DFT results

TiCl4 adsorbed on Si0.5Ge0.5(100), with OH on each dimer's Si and H on its Ge, on alternate sides of the row, coverage 0.82 per nm², intact
functional: r²SCAN+rVV10
remark: one random arrangement of the alloy
net Bader charge on the adsorbate: -0.09 e
vacuum level shift on adsorption: 0.68 eV

SnI4 adsorbed on α-cristobalite SiO2(101) with 4.9 single silanols per nm², coverage 0.61 per nm², intact
functional: r²SCAN+rVV10
net Bader charge on the adsorbate: 0.09 e
vacuum level shift on adsorption: -0.22 eV

CH3C(CH)OH adsorbed on Ru(10-15)
functional: rev-vdW-DF2
net Bader charge on the adsorbate: -0.39 e
work function change on adsorption (one adsorbate per 1.35 nm²): -0.41 eV
highest harmonic wavenumber of the adsorbate: 3476 cm-1

CHNH adsorbate on a Sc/Si-terminated ScSi(010) slab (bulk axes c < a < b)
functional: rev-vdW-DF2
net Bader charge on the adsorbate: -1.80 e
work function change on adsorption (one adsorbate per 1.16 nm²): -0.10 eV
highest harmonic wavenumber of the adsorbate: 3376 cm-1